Calculated properties

Substitutional chromium on the zirconium site in ZrNi2Si2 (space group I4/mmm) (1 in 5) was studied in r²SCAN, where its lattice parameter a equals 3.726 Å, its lattice parameter c equals 9.691 Å, its ⟨d⟩ from the doped site to its 16 NNs equals 2.962 Å and its lattice volume change on a per-atom basis equals -0.756 %.
Within HSEsol, the (001) surface of Zr8Au (space group I4/mmm) (4.2 Å film) (remark: doubtful: it includes the strain energy of another functional's geometry) is found to have a surface energy per unit area of 1.53 J/m2.
Substitutional phosphorus on the germanium site (site 3 of 6) in Sn2SiGe3 (space group P1) (1 in 12) was studied in SevenNet-0 (machine-learned potential), where its energy of substitution equals -0.02 eV.
The (110) face of YScAgCu (space group F-43m) (7.2 Å film) was studied in SevenNet-l3i5 (machine-learned potential), where its surface energy per unit area equals 0.79 J/m2.
Within GGA-PBEsol, the (110) face of ScHfP2 (space group I41/amd) (3.7 Å film) is found to have a WF of 3.76 eV.
The (110) surface of YZrZn2 (space group Fm-3m) (7.2 Å film) was studied in BEEF-vdW (remark: doubtful: it includes the strain energy of another functional's geometry), where its surface energy per unit area equals 1.29 J/m2.
Within GGA-PBEsol, the (100) surface of MgZn2Se3 (space group I-4m2) (10.1 Å film) is found to have a VBM depth below vacuum of 5.82 eV.
Within GGA-PBEsol, the (110) face of Ta2AuAl (space group P4/mmm) (6.0 Å film) is found to have a WF of 4.16 eV.
GeSi2N4 (space group P21/m) was studied in r²SCAN, where its lattice parameter a equals 7.726 Å, its length of lattice vector b equals 2.960 Å, its lattice parameter c equals 7.762 Å and its cell angle beta (conventional cell) equals 119.7 degrees.
In5Ga3Te2Se4S2 (space group Pm) was studied in HSE06+D3, where its mass density equals 5.139 g/cm3, its mean nearest-neighbor separation equals 2.511 Å, its lattice parameter a equals 6.821 Å, its length of lattice vector b equals 3.957 Å, its lattice parameter c equals 16.98 Å and its cell angle beta (conventional cell) equals 91.24 degrees.
The (100) face of MgHfBi (space group P4/nmm) (10.8 Å film) was studied in HSE, where its calculated band-gap energy equals 0.00 eV.
Within SOGGA, Ru5Rh (space group P-6m2) is found to have a DOS within ~0.2 eV of EF of 0.886 states/eV per atom.
HfSb2 (space group I4/mcm) was studied in r2SCAN+SOC (remark: doubtful: it includes the strain energy of another functional's geometry), where its formation energy per atom equals -0.45 eV atom⁻¹.
Within HSE, the (100) face of BaIrGe (space group P4/nmm) (10.5 Å film) (remark: doubtful: it includes the strain energy of another functional's geometry) is found to have a surface energy per unit area of 0.79 J/m2.
A neutral rhodium-on-titanium antisite defect (next to 7 Rh and 1 Ti) in Ti4Rh3 (space group R-3) (28-atom cell) was studied in optB88-vdW, where its DOS within ~0.4 eV of EF equals 1.001 states/eV per atom.
Substitutional sodium on the calcium site (site 2 of 2) in CaBiO3 (space group R3) (12.5% Na) was studied in r²SCAN, where its lattice parameter a equals 5.864 Å, its lattice parameter c equals 14.86 Å, its ⟨d⟩ from the doped site to its 6 NNs equals 2.382 Å and its lattice volume change on a per-atom basis equals -0.418 %.
The (100) face of Zr5Cu2Al (space group I4/mmm) (6.4 Å film) was studied in r²SCAN, where its surface energy per unit area equals 1.71 J/m2.
The (111) surface of Mg6In2N (space group Fm-3m) (5.1 Å film) was studied in HSE, where its calculated band-gap energy equals 0.00 eV.
Within HISS, a sheet of orange HgI2 (space group I41/amd) (2 layers) is found to have a calculated band-gap energy of 2.90 eV. When bulk HgI2 (phase not stated) is measured, the band gap is 2.13 eV (single crystal, red crystal).
Substitutional manganese on the silicon site in wurtzite-stannite Cu2CdSiS4 (1 in 4) was studied in LDA (remark: doubtful: it includes the strain energy of another functional's geometry), where its energy of substitution equals 1.68 eV.
InAlSe3 (space group Cc) was studied in r²SCAN, where its formation energy per atom equals -0.85 eV atom⁻¹.
Within GGA-PBEsol, Ca2PtAu (space group P21/m) is found to have an incompressibility of 61 GPa.
A neutral arsenic-on-gallium antisite defect (site 2 of 8) in Ga8P5As3 (space group R3m) (48-atom cell) was studied in r2SCAN+D4, where its calculated largest eigenvalue gap in the neighborhood of the Fermi level equals 0.544 eV and its calculated ε(lowest unoccupied) − ε(highest occupied) equals 0.544 eV.
Within GGA-PBEsol, the (010) face of Ca3Zn4 (space group Immm) (4.4 Å film) is found to have a WF of 3.12 eV.